Computed values

Compound  Space group  System  Functional  Remark  Magnetic moment [μB/atom]
Hf3V3Nb2Co4  I4/mmm  -  HSE12s  -  0.69
Fe₂HfSi₂  #57  -  vdW-DF-C09  -  0.18
ZrCoPt₂  #139  -  LDA  -  0.33
V₃PO₇  -  thin film exposing the (112̄0) face, about 8 Å thick (on the ordered crystal's own axes)  r²SCAN  -  0.55
MgMn2Zn3Se6  P-62m  -  GGA-PBEsol  -  0.83
MnFe₂Ga  #71  -  LDA  -  1.09
Mn7As3P  Amm2  -  r²SCAN  -  1.89
CoCu  #166  -  r2SCAN+rVV10  -  0.88
MnB₃  #12  -  HSEsol  -  0.44
MnRhCl₆  #5  -  PBEsol+SOC  -  0.50
ErAgTe₂  #113  -  r²SCAN  -  0.75
Y2O3  -  (001) film, about 13 Å thick, with Gd for the outermost Y  GGA-PBEsol  -  0.70
NbCo₂  #63  -  GGA-PBEsol  -  0.23
TiMnRh₂  #123  (110) surface, 4.3 Å film  HSE  -  1.13
FeCo₄Pd₆Cu  #25  -  r²SCAN  -  1.12
KEuPdO3  C2/m  (100) surface, 6.3 Å film  HSE  -  1.00
RhCo₂  #129  (100) surface, 3.9 Å film  r²SCAN  -  1.61
Ba₃Ni₂O₆  #139  -  BEEF-vdW  -  0.17
westerveldite (FeAs)  -  (001) surface, 8.9 Å film  r²SCAN  not the ground state  0.93
FePt₂Ni₆  #12  (001) surface, 21.6 Å film  AM05  -  0.81
NiO  I4/mmm  -  LDA+U  -  1.00
Cr4Al  I4/m  (110) surface, 4.5 Å film  GGA-PBEsol  doubtful  0.18
Ag2Fe2Rh8AlGa3  I4/mmm  -  GGA-PBEsol  -  0.56
Heusler MnRu₂Sn  -  (110) surface, 4.3 Å film  r²SCAN  not the ground state; doubtful  0.52
IrCoGe₂  #225  (110) surface, 6.3 Å film  optB86b-vdW+SOC  doubtful  0.10
Sr₂CoTcO₆  #87  (100) surface, 8.2 Å film  N12  not the ground state  0.20
TiCl₃  #15  nanosheet, 1 layer  LDA  doubtful: the smearing may have much effect on the result  0.25
MgFe₂  #194  (101̄0) surface, 8.3 Å film  HSE12  -  1.87
Cu₂CoSiO₅  #12  -  GGA-PBEsol  -  0.32
rhombohedral V₂O₃  -  -  TM  -  0.80
Zr₂VCu₃  #166  -  PBEsol+SOC  -  0.19
Hf₂WTiO₈  #35  (100) surface, 10.0 Å film  GGA-PBEsol  -  0.16